Simulation summary

[harmonic transition-state theory on r2SCAN+rVV10//rev-vdW-DF2] reaction TiCpCl* → TiCl* + (Cp)* on Si-terminated C54-TiSi2(111) (remark: the same calculation in rev-vdW-DF2 missed its lab check on barriers; the surface itself rearranges; the saddle is mainly another motion than the bond's breaking): log10 kb (s⁻¹ per site, unit coverages) at 300 °C = 7.7